Simulation summary

| compound | space group | case | functional | remark | result |
|---|---|---|---|---|---|
| hexagonal TaSi$_{2}$ (11$\bar{2}$0) | - | - | DFT-r2SCAN | - | γ$_{surf}$ 2.3 J m⁻² |
| Pd$_{2}$Au$_{3}$ | Cmcm | - | DFT-r2SCAN | - | shear modulus G 39 GPa; E-modulus 108 GPa |
| Gd$_{2}$CoSn$_{4}$ | Pnma | - | DFT-r2SCAN | the magnetic order is undecided | maximum atomic magnetic moment μ$_{max}$ 7.17 μB; saturation magnetization 0.00 T; absolute value of the spin polarization at E$_{F}$ 6 %; energy of the lowest non-ferromagnetic order relative to the ferromagnetic state -15 meV per magnetic atom |
| Mn7YO12 | Im-3 | - | r2SCAN+U | - | tensile strain at maximum stress 32 %; ideal tensile strength along ⟨100⟩ 16.6 GPa |
| henmilite (Ca$_{2}$Cu[B(OH)$_{4}$]$_{2}$(OH)$_{4}$) | - | - | r2SCAN+rVV10 | - | shear modulus G 24 GPa; E-modulus 62 GPa |
| Cu$_{2}$ZnGeTeS$_{3}$ (20$\bar{1}$) | Cm | - | DFT-r2SCAN | may be polar | γ$_{surf}$ 0.5 J m⁻² |
| MgMn$_{2}$S$_{4}$ (101) | I4$_{1}$/amd | - | DFT-r2SCAN | - | γ$_{surf}$ 0.8 J m⁻² |
| CaLaC | C2/m | - | DFT-r2SCAN | - | bulk elastic modulus 23 GPa |
| Sr$_{3}$CaSi$_{4}$O$_{12}$ | C2 | - | DFT-r2SCAN | - | ΔE$_{f}$ -3.2 eV/atom |
| Zr$_{2}$ZnN | Cmcm | - | DFT-r2SCAN | - | total magnetic moment per atom 0.0 Bohr magnetons per atom |
| RbCr$_{3}$S$_{5}$ (100) | C2/m | - | DFT-r2SCAN | may be polar | γ$_{surf}$ 0.6 J m⁻² |
| wurtzite CdO | - | - | DFT-HSE06 | - | total magnetic moment per atom 0.0 Bohr magnetons per atom |
| Li3Al(BO3)2 | P-1 | - | the RPA on formation and cohesion (on r2SCAN's orbitals) | - | RPA cohesive energy 5.52 eV/atom; RPA-calculated E$_{form}$ -2.738 eV/atom |
| Y$_{2}$CuSe | R$\bar{3}$m | - | DFT-r2SCAN | - | shear modulus G 35 GPa; E-modulus 90 GPa |
| 3R-CuFeO$_{2}$ | - | - | DFT (HSE06) | - | E$_{g}$ (HSE06 starting point for G₀W₀) 1.76 eV |
| AgZn$_{3}$GaS$_{5}$ | P1 | - | r2SCAN+rVV10 | - | bulk elastic modulus 77 GPa |
| YTh$_{2}$B$_{6}$C$_{3}$ | P6/mmm | - | DFT-r2SCAN | - | V/N 12 Å³/atom |
| HfMoN$_{2}$ | P4/mmm | - | DFT-r2SCAN | - | bulk elastic modulus 276 GPa |
| Ba$_{4}$BiSbO | I4mm | - | AFQMC on cohesion (with the RPA's size correction) | - | E$_{coh}$ (AFQMC) 3.92 eV/atom; proportion of the cohesion energy arising from correlation effects 41 % |
| NaTlS$_{3}$ | Cmc2$_{1}$ | - | G0W0 with the Wannier-Mott model (from r2SCAN) | with the binding by the Wannier-Mott model | theoretical E$_{g}$^opt (G0W0+BSE) 1.63 eV; lowest direct excitonic transition energy from G₀W₀ and the Bethe–Salpeter equation 1.65 eV |
| Na$_{2}$NiH$_{5}$ | P4/nmm | - | DFT-r2SCAN | - | shear modulus G 15 GPa; E-modulus 38 GPa |
| CsY2CuSe4 | Cmcm | - | derived from DFT (r2SCAN) | - | r²SCAN bandgap before the G₀W₀ correction 1.16 eV |
| ScFeGe (10$\bar{1}$0) | P$\bar{6}$2m | - | DFT-r2SCAN | - | E$_{vac}$ − E$_{F}$ 3.1 eV |
| MnP-type FeP | - | double counting: fixed, kelvin: 600 | r2SCAN+DMFT at 600 K with a fixed double counting, paramagnetic | - | DMFT gap in the paramagnetic phase 0.0 eV |